compound & space group & case & method & remark & orientationally averaged effective hole mass (harmonic average) [m_0] \\
\hline
MgGeO3 & C2/m & +1.5% uniaxial strain along [100] & WC & - & 3.065 \\
nitratine (NaNO3) & - & +1% uniaxial strain parallel to [11-20] & DFT (PBEsol) & doubtful & 6.859 \\
tetragonal Cd5Se4Te & I-4m2, No. 119 & - & mBJ & - & 0.440 \\
MgHgSe2 & Pm & - & DFT-LDA & - & 0.471 \\